Simulation summary

RPBE//rev-vdW-DF2 run on CF on the (0001) surface of ruthenium precovered with 5.9 nitrogen atoms per nm², 1.02 nm² cell (remark: the same calculation in rev-vdW-DF2 missed its lab check on clean surfaces) finished: formation energy (against CH4(g), HF(g) and H2(g)) = 2.10 eV, change in adsorption energy from the clean surface (positive if weaker) = 0.53 eV
r²SCAN run on iron-doped wurtzite GaN (4.17% of cation sites), stress-free, one quasi-random Ga46Fe2N48 cell, single domain (remark: not checked against measurements) finished: piezoelectric constant e33 = 0.72 C/m², piezoelectric constant e31 = -0.40 C/m², piezoelectric constant e15 = -0.27 C/m², piezoelectric constant e31,f of a clamped film = -0.58 C/m²
r2SCAN+rVV10 run on Si(001)-2×1, clean, simulated with four surface dimers per cell, neutral N atom on Si's site, 1.18 nm² cell (remark: includes a rearrangement of the surface; the dopant has lost some of that site's bonds) finished: mean length of the N atom's bonds to the host (in the second atomic layer) = 1.81 Å
r²SCAN run on scandium trialuminide [Pm-3m, no. 221], L12 structure, in shear on (111) along [-1-12], other stresses relaxed (remark: past the first instability in r2SCAN) finished: volume change (at 21% shear strain) = 3.6 %, volume change (at 24.5% shear strain) = 4.7 %, volume change (at 28% shear strain) = 5.8 %, volume change (at 31.5% shear strain) = 6.9 %, volume change (at 35% shear strain) = 8.2 %